low-density a-InGaZnO4 (ρ = 5.24 g/cm³), Zn atom (bonded to 4 O; 3.49 Å from the defect) at an O vacancy (charge 0; the missing O was bonded to 1 In, 1 Ga and 1 Zn; nearest metals In at 1.4 Å, Ga at 1.4 Å, Zn at 2.6 Å, Zn at 3.4 Å and Zn at 3.5 Å) / r²SCAN (remark: such values missed their lab check; a learned potential made the glass) / quadrupole coupling C_Q of ⁶⁷Zn -22.2 MHz / field-gradient asymmetry η 0.50